Calculated properties

amorphous InGaO_x (In/Ga = 1/1), Ga atom (neighbours O at 1.89, 1.90, 1.92 and 1.92 Å; H at 1.74 Å; nearest metal In at 2.97 Å; 1.74 Å from the defect) at interstitial H (charge -1; as H on metal; nearest metals Ga at 1.7 Å, In at 1.9 Å, Ga at 2.9 Å, Ga at 3.0 Å and In at 3.5 Å) | DFT-r2SCAN (remark: not checked against measurements; a learned potential made the glass; usually not the lowest form at this charge; without the cell's charged background, about 0.2 eV higher per unit of positive charge; with the core hole its sign may differ) | initial-state Ga 1s binding-energy shift (relative to its element's mean in the defect-free film): -0.49 eV | initial-state Ga 1s binding-energy shift (relative to the same atom without the defect): -0.38 eV
amorphous GaZnO_x (Ga/Zn = 5/1), Ga atom (with a share of the trapped electrons; neighbours O at 1.90, 1.91, 1.97 and 2.34 Å; nearest metal Ga at 2.65 Å; 1.53 Å from the defect) at an O vacancy (charge 0; the missing O was bonded to 3 Ga; nearest metals Ga at 1.5 Å, Ga at 1.6 Å, Ga at 2.2 Å, Ga at 3.1 Å and Zn at 3.5 Å) | DFT-r2SCAN (remark: not checked against measurements; a learned potential made the glass; with the core hole its sign may differ) | initial-state Ga 1s binding-energy shift (relative to its element's mean in the defect-free film): 0.17 eV | initial-state Ga 1s binding-energy shift (relative to the same atom without the defect): 0.12 eV
amorphous In-Ga-Zn-O (In:Ga:Zn = 2:3:1), Ga atom (bonded to 4 O; 3.38 Å from the defect) at interstitial H (charge +1; as a hydroxyl; nearest metals Ga at 2.5 Å, In at 2.6 Å, Ga at 2.7 Å, In at 2.9 Å and Ga at 2.9 Å) | DFT-r2SCAN (remark: not checked against measurements; a learned potential made the glass; without the cell's charged background, about 0.2 eV higher per unit of positive charge; with the core hole its sign may differ) | initial-state Ga 1s binding-energy shift (relative to its element's mean in the defect-free film): 0.01 eV | initial-state Ga 1s binding-energy shift (relative to the same atom without the defect): -0.02 eV
amorphous InGaO_x (In/Ga = 1/2), Ga atom (neighbours O at 1.85, 1.85 and 1.89 Å; H at 1.55 Å; nearest metal Ga at 3.00 Å; 1.55 Å from the defect) at interstitial H (charge -1; as H on metal; nearest metals Ga at 1.5 Å, In at 2.7 Å, Ga at 2.8 Å, Ga at 3.5 Å and Ga at 3.6 Å) | DFT-r2SCAN (remark: not checked against measurements; a learned potential made the glass; usually not the lowest form at this charge; includes a lasting rearrangement of the glass; without the cell's charged background, about 0.2 eV higher per unit of positive charge; with the core hole its sign may differ) | initial-state Ga 1s binding-energy shift (relative to its element's mean in the defect-free film): -0.39 eV | initial-state Ga 1s binding-energy shift (relative to the same atom without the defect): -0.12 eV
amorphous Ga-Zn oxide (Ga:Zn = 1:1), Ga atom (with a share of the trapped electrons; neighbours O at 1.85, 1.96 and 2.06 Å; nearest metal Ga at 2.49 Å; 1.22 Å from the defect) at an O vacancy (charge 0; the missing O was bonded to 2 Ga and 2 Zn; nearest metals Ga at 1.2 Å, Ga at 1.6 Å, Zn at 2.4 Å, Zn at 2.4 Å and Zn at 3.4 Å) | DFT-r2SCAN (remark: not checked against measurements; a learned potential made the glass; with the core hole its sign may differ) | initial-state Ga 1s binding-energy shift (relative to its element's mean in the defect-free film): 0.41 eV | initial-state Ga 1s binding-energy shift (relative to the same atom without the defect): 0.32 eV
amorphous InGaO_x (In/Ga = 1/5), Ga atom (bonded to 4 O; 3.70 Å from the defect) at an O vacancy (charge 0; the missing O was bonded to 3 Ga; nearest metals Ga at 1.5 Å, Ga at 1.8 Å, Ga at 2.4 Å, Ga at 2.9 Å and In at 3.6 Å) | DFT-r2SCAN (remark: not checked against measurements; a learned potential made the glass; with the core hole its sign may differ) | initial-state Ga 1s binding-energy shift (relative to its element's mean in the defect-free film): 0.05 eV | initial-state Ga 1s binding-energy shift (relative to the same atom without the defect): 0.04 eV
amorphous GaZnO_x (Ga/Zn = 2/1), Ga atom (neighbours O at 1.86, 1.87 and 1.98 Å; H at 1.54 Å; nearest metal Ga at 2.83 Å; 1.54 Å from the defect) at interstitial H (charge -1; as H on metal; nearest metals Ga at 1.5 Å, Ga at 3.3 Å, Zn at 3.3 Å, Ga at 3.3 Å and Ga at 3.4 Å) | DFT-r2SCAN (remark: not checked against measurements; a learned potential made the glass; usually not the lowest form at this charge; includes a lasting rearrangement of the glass; without the cell's charged background, about 0.2 eV higher per unit of positive charge; with the core hole its sign may differ) | initial-state Ga 1s binding-energy shift (relative to its element's mean in the defect-free film): 0.09 eV | initial-state Ga 1s binding-energy shift (relative to the same atom without the defect): 0.26 eV
a-Ga2O3, Ga atom (bonded to 4 O; 3.26 Å from the defect) at an O vacancy holding two H (charge +2; as one H on metal and a hydroxyl; the missing O was bonded to 3 Ga; nearest metals Ga at 1.7 Å, Ga at 2.1 Å, Ga at 2.9 Å, Ga at 3.3 Å and Ga at 3.4 Å) | DFT-r2SCAN (remark: not checked against measurements; a learned potential made the glass; without the cell's charged background, about 0.2 eV higher per unit of positive charge; with the core hole its sign may differ) | initial-state Ga 1s binding-energy shift (relative to its element's mean in the defect-free film): -0.01 eV | initial-state Ga 1s binding-energy shift (relative to the same atom without the defect): 0.23 eV
amorphous InGaO_x (In/Ga = 2/1), Ga atom (bonded to 4 O; 2.82 Å from the defect) at interstitial H (charge -1; as a hydroxyl; nearest metals In at 2.5 Å, In at 2.6 Å, In at 2.7 Å, Ga at 2.8 Å and Ga at 3.1 Å) | DFT-r2SCAN (remark: not checked against measurements; a learned potential made the glass; metals trap two of the electrons, and in HSE06 such forms are almost never as stable as charge +1; includes a lasting rearrangement of the glass; without the cell's charged background, about 0.2 eV higher per unit of positive charge; with the core hole its sign may differ) | initial-state Ga 1s binding-energy shift (relative to its element's mean in the defect-free film): 0.26 eV | initial-state Ga 1s binding-energy shift (relative to the same atom without the defect): 0.01 eV
amorphous In-Ga-Zn-O (In:Ga:Zn = 1:4:1), Ga atom (bonded to 5 O; 3.38 Å from the defect) at an O vacancy holding two H (charge +2; as one H on metal and a hydroxyl; the missing O was bonded to 1 In, 1 Ga and 2 Zn; nearest metals Zn at 1.9 Å, Zn at 2.0 Å, Ga at 2.2 Å, In at 2.4 Å and Ga at 3.5 Å) | DFT-r2SCAN (remark: not checked against measurements; a learned potential made the glass; the structure isn't a minimum in HSE06; without the cell's charged background, about 0.2 eV higher per unit of positive charge; with the core hole its sign may differ) | initial-state Ga 1s binding-energy shift (relative to its element's mean in the defect-free film): 0.22 eV | initial-state Ga 1s binding-energy shift (relative to the same atom without the defect): 0.10 eV